Simulation summary

| formula | space group | functional | result |
|---|---|---|---|
| CuZn2AlS4 | No. 121 | DFT-r2SCAN | calculated density 3.83 g/cm^3; energy relative to competing phases 1 meV per atom; cohesive energy 3.75 eV/atom |
| Lu3Mg2CrS8 | No. 166 | DFT-r2SCAN | calculated density 4.69 g/cm^3; energy relative to competing phases 38 meV per atom; cohesive energy 5.00 eV/atom |
| Sr3As4O12 | No. 229 | DFT-r2SCAN | calculated density 5.65 g/cm^3; energy relative to competing phases 333 meV per atom; cohesive energy 4.50 eV/atom; density of states at the Fermi level 0.07 per eV per atom |
| TlIn3 | P4/mmm | DFT-r2SCAN | calculated density 8.32 g/cm^3; energy relative to competing phases 25 meV per atom; cohesive energy 2.31 eV/atom; density of states at the Fermi level 0.45 per eV per atom |
| Sc11Mg9Rh4 | No. 65 | DFT-r2SCAN | calculated density 3.68 g/cm^3; energy relative to competing phases 8 meV per atom; cohesive energy 3.77 eV/atom; density of states at the Fermi level 0.79 per eV per atom |
| Cd2TeSe | P-4m2 | r2SCAN+rVV10 | calculated density 5.71 g/cm^3; energy relative to competing phases 15 meV per atom; cohesive energy 2.57 eV/atom |
| Fe9Ga2O12 | P-1 | r2SCAN+U | calculated density 5.85 g/cm^3; energy relative to competing phases 53 meV per atom |
| MnFe5Al6 | Cmmm | DFT-r2SCAN | calculated density 5.30 g/cm^3; energy relative to competing phases -9 meV per atom; cohesive energy 4.28 eV/atom; density of states at the Fermi level 0.35 per eV per atom |